DFT results

With PET-OMat-S (machine-learned potential), we obtain for HfWTi₃C₅ (space group R3m) (-0.5% equibiaxial strain in (0001)) a V/N of 10.6 Å^3/atom.
Calculations on Hf₅N₅O₂ (space group C2/m) (-0.8% equibiaxial strain in (001)) with GGA-PBE yield a V/N of 11.6 Å^3/atom.
With PBE+U, we obtain for La2FeNiO6 (space group P21/c) a V/N of 12.2 Å^3/atom.
Calculations on SnMgTe₂ (space group R3̄m) (P = 3 GPa) with GGA-PBEsol yield a V/N of 27.2 Å^3/atom.